We ran r2SCAN on NbSe4 (P4/mcc) and found that its DOS near EF (about ±0.2 eV) is 0.245 states/eV per atom.
When MgY2 (Cmcm) is calculated with LDA, the DOS near EF (about ±0.2 eV) is 1.185 states/eV per atom.
We ran r2SCAN+SOC on the (111) facet of Zr2Ir6B (Fm-3m) (thickness t = 13.9 Å) and found that its DOS near EF (about ±0.2 eV) is 0.437 states/eV per atom.
We ran SG4 on the (0001) surface of Ti4Al3 (P63/m) (11.2 Å film) and found that its DOS near EF (about ±0.2 eV) is 1.028 states/eV per atom.
We ran HISS on the (100) surface of WCrB (Immm) (6.1 Å film) and found that its DOS near EF (about ±0.2 eV) is 0.514 states/eV per atom.
When the (100) facet of europium dicarbide (I4/mmm) (thickness t = 5.7 Å) is calculated with PBEsol, the DOS near EF (about ±0.2 eV) is 1.867 states/eV per atom, the spin polarisation of the electronic states near the Fermi level is 91.62 % and the max. atomic spin moment ms is 6.619 μB.
When the (11-20) facet of CoNi3 (R-3m) (thickness t = 7.3 Å) is calculated with r2SCAN, the DOS near EF (about ±0.2 eV) is 0.972 states/eV per atom, the spin polarisation of the electronic states near the Fermi level is -68.29 % and the max. atomic spin moment ms is 2.103 μB.
When Mn3Fe2Co2 (R3m) is calculated with LDA, the DOS near EF (about ±0.2 eV) is 1.474 states/eV per atom.
When the (001) facet of V2W5 (C2/m) (thickness t = 6.9 Å) is calculated with PBEsol, the DOS near EF (about ±0.2 eV) is 1.014 states/eV per atom.
When SrCuGaSi2 (I-4m2) is calculated with HSE06, the DOS near EF (about ±0.2 eV) is 0.146 states/eV per atom.
We ran HSEsol on the (010) facet of Ca2RhGeSn (C2/m) (thickness t = 6.6 Å) and found that its DOS near EF (about ±0.2 eV) is 0.464 states/eV per atom.
When the (10-10) surface of MgIn2 (P-62m) (19.4 Å film) is calculated with SG4, the DOS near EF (about ±0.2 eV) is 0.509 states/eV per atom.